Simulation summary

Crystal & Case & Functional & Remark & A$_{iso}$(⁶⁷Zn) [MHz] & Principal value of A(⁶⁷Zn) with the smallest magnitude [MHz] & ⁶⁷Zn HFC tensor principal value of intermediate magnitude [MHz] & Principal ⁶⁷Zn hyperfine coupling constant of largest magnitude [MHz] \\
\hline
amorphous InGaZnO4 of low density (5.24 g/cm³) & Zn atom (neighbours O at 1.89 and 1.95 Å; nearest metal Ga at 3.13 Å; 1.92 Å from the defect) with the most spin in its sphere at an O vacancy (charge +1; the missing O was bonded to 2 In and 1 Zn; nearest metals Zn at 1.9 Å, In at 2.3 Å, In at 2.5 Å, Ga at 3.1 Å and Ga at 3.8 Å) & LAK on r2SCAN geometries & not checked against measurements; a learned potential made the glass; the isotropic part lacks core polarization; this form is never the stable one in HSE06 & 552 & 543 & 543 & 571 \\